At the DD-PBE0 on HSE06 geometries level, Ni on Al's site in wurtzite AlN (P63mc) (charge 0, spin 3/2, about C3v symmetry, nucleus: Al with 4 N at 1.89 to 1.90 Å, 3.07 Å from the atom with the most spin, mean of 3 alike) shows a ²⁷Al quadrupolar coupling constant of 1.80 MHz and a ∫(ρ↑ − ρ↓) dV over the atom's Voronoi cell of 0.006 electrons.